r2SCAN gives Mo self-diffusion along the Σ9 (221)[1-10] symmetric tilt grain boundary in bcc Mo (remark: this method missed its lab check) an energy required to form a Mo vacancy of 0.58 eV and a formation energy of the Mo self-interstitial atom (SIA) of 0.67 eV.